Calculated properties

Formula  Symmetry  System  Theory  Remark  Result
Ca2SrTi2O7  I4/mmm, no. 139  at the lattice parameters of Ca2SrHf2O7  DFT (r2SCAN)  -  lowest ω_opt(Γ) (< 0 if imaginary) -240.6 cm^-1; average electronic part of the relative permittivity 4.929; static refractive index n(0) averaged over directions 2.220; n_e − n_o -0.020
TiRu3  P63/mmc  -  DFT (r2SCAN)  without LO-TO splitting  maximum zone-center phonon frequency (no LO-TO splitting) 244 cm^-1
D03 Mg3Y  -  -  HISS  -  density of states within about 0.2 eV of the Fermi energy 0.394 states/eV per atom; mean Fermi speed 7.592 10⁵ m/s
AcBr2I  Cmcm, no. 63  -  DFT (r2SCAN)  -  computed E_g^dir 3.490 eV